1. H$_{5}$O$_{2}$F (C2): r²SCAN+rVV10 E$_{f}$ -1.24 eV atom⁻¹
2. In2IBr (Pmmn): r²SCAN E$_{f}$ -0.65 eV atom⁻¹